Simulation summary

bare Mo(110), surface Mo atom (bonded to 10 Mo, and to F of the adsorbate; 0.1 Å above the adsorbate-free surface's top heavy atom) beside intact adsorbed HF, coverage 0.89 per nm² | RPBE ΔSCF on r2SCAN+rVV10 geometries (remark: its lab check passed, but had no case like this; at best metastable, as a reacted form is lower) | core-level Mo 3d5/2 binding energy (from the Fermi level, calibrated to one measured line): 227.80 eV | core-level Mo 3d5/2 binding-energy shift (relative to the substrate's own line): -0.10 eV